First-principles data

Q: What does LDA give for CsK2Cl3 (space group C2/m)?
A: The bulk modulus is 26 GPa.

Task: estimate the PBE0@PBE result for the (001) ordered Mg0.6Zn0.4O surface (space group Immm) (film 7.5 angstroms in thickness).
Answer: calculated band gap 3.38 eV

Task: estimate the MS2 result for a neutral Si antisite on the Ge site (Si_Ge) in GeSi5 (space group I-4m2) (Si-rich case, periodic cell with 30 atoms) (remark: doubtful: it includes the strain energy of another functional's geometry).
Answer: defect formation energy 0.01 eV

Q: What does GGA-PBEsol give for a neutral Sb vacancy in GaSb (space group I-4m2) (under +3% of biaxial strain in the (001) plane, 32-atom cell)?
A: The mean outward shift of the defect site's first shell of neighbours is -0.213 Å and the largest shift of a host atom is 0.743 Å.